First-principles data

Q: What does ωB97M(2)//PBE0-D3(BJ) give for the gas-phase reaction Cu(acac)(N2) → Cu(acac) + N2 (acac: acetylacetonato) (remark: this method missed its lab check)?
A: The bond strength as the dissociation enthalpy at T = 298 K is 88.3 kJ mol⁻¹.

Task: estimate the CCSD(T)//PBE0-D3(BJ) result for the gas-phase reaction BCl2I → BClI + Cl (remark: not checked against measurements).
Answer: bond strength as the dissociation enthalpy at T = 298 K 479.9 kJ mol⁻¹